CuSnSb2 [I-42d] by DFT-PBEsol → lowest optical phonon at the zone centre (negative if imaginary) 45.68 cm⁻¹
Ir2Ti4Si3Ge [Amm2, no. 38] by MACE-MPA-0 (machine-learned potential) → lowest optical phonon at the zone centre (negative if imaginary) 65.06 cm⁻¹
TiNi2Pt [P4/mmm] by PET-OMat-S (machine-learned potential) → lowest optical phonon at the zone centre (negative if imaginary) 149.9 cm⁻¹
intermetallic HfCo8 [I4/mmm, no. 139] by MACE-MPA-0 (machine-learned potential) → lowest optical phonon at the zone centre (negative if imaginary) 102.2 cm⁻¹
MgCd3Zn2Se6 [P3m1] by DFT-PBEsol → lowest optical phonon at the zone centre (negative if imaginary) 22.79 cm⁻¹
IrGa6TeSe [P-62c, no. 190] by PET-MAD-S 1.6 (machine-learned potential) → lowest optical phonon at the zone centre (negative if imaginary) 47.72 cm⁻¹
TiNAt [Pmmn, no. 59] by vdW-DF2 → lowest optical phonon at the zone centre (negative if imaginary) 36.13 cm⁻¹
strontium platinum boride SrPt3B [P4mm, no. 99] by PET-OMat-S (machine-learned potential) → lowest optical phonon at the zone centre (negative if imaginary) 84.20 cm⁻¹
B2 MoW, biaxially strained by -1% in the (001) plane by EAM (force field) → lowest optical phonon at the zone centre (negative if imaginary) 199.1 cm⁻¹
MgNaSbCl6 [P312, no. 149] by DFT-r2SCAN → lowest optical phonon at the zone centre (negative if imaginary) 35.62 cm⁻¹
CaIr2Ga2 [P4/mbm] by PET-MAD-S 1.6 (machine-learned potential) → lowest optical phonon at the zone centre (negative if imaginary) 15.31 cm⁻¹
intermetallic Ti4MnCo [Cmmm, no. 65] by MACE-MPA-0 (machine-learned potential) → lowest optical phonon at the zone centre (negative if imaginary) 133.3 cm⁻¹
titanium hafnium tantalum silicide TiHf2TaSi4 [Pmmm, no. 47] by DFT-PBEsol → lowest optical phonon at the zone centre (negative if imaginary) 48.46 cm⁻¹
intermetallic NbMoIr2Co4 [Cmmm, no. 65] by SevenNet-l3i5 (machine-learned potential) → lowest optical phonon at the zone centre (negative if imaginary) -52.80 cm⁻¹
SrSb4 [P21/c] by DFT-r2SCAN → lowest optical phonon at the zone centre (negative if imaginary) 25.68 cm⁻¹
intermetallic CoPt6Cu5 [Immm, no. 71] by PET-OMat-S (machine-learned potential) → lowest optical phonon at the zone centre (negative if imaginary) 72.48 cm⁻¹
LiSb3O8 [C2/m, no. 12] by SevenNet-0 (machine-learned potential) → lowest optical phonon at the zone centre (negative if imaginary) 31.09 cm⁻¹
intermetallic Ir3Au2 [R-3m, no. 166] by PET-OMat-S (machine-learned potential) → lowest optical phonon at the zone centre (negative if imaginary) 36.14 cm⁻¹
ScCoSiC [Pmc21] by MACE-MPA-0 (machine-learned potential) → lowest optical phonon at the zone centre (negative if imaginary) 37.62 cm⁻¹
PdCo3GeSi3 [R3] by PET-OMat-S (machine-learned potential) → lowest optical phonon at the zone centre (negative if imaginary) 117.4 cm⁻¹
intermetallic FeCo4AgGa2 [P4/mmm, no. 123] by MACE-MPA-0 (machine-learned potential) → lowest optical phonon at the zone centre (negative if imaginary) 91.68 cm⁻¹
intermetallic Er3Co2Zn [P4/mmm, no. 123] by PET-OMat-S (machine-learned potential) → lowest optical phonon at the zone centre (negative if imaginary) 49.03 cm⁻¹
intermetallic Nb8Cd [I4/mmm, no. 139] by SevenNet-0 (machine-learned potential) → lowest optical phonon at the zone centre (negative if imaginary) 44.45 cm⁻¹
yttrium gallium nitride Y6Ga2N [Fm-3m, no. 225] by DFT-PBEsol → lowest optical phonon at the zone centre (negative if imaginary) 26.28 cm⁻¹